Simulation summary

tungsten (W) in Im3̄m, Sb_{W}, substitution level 1/32 | PBEsol | density of states within about 0.4 eV of the Fermi level: 0.500 states/eV per atom
LaRuCoB₂ in I4̄m2, neutral V_{B}, 25 atoms per supercell | HSE06 | density of states within about 0.4 eV of the Fermi level: 0.329 states/eV per atom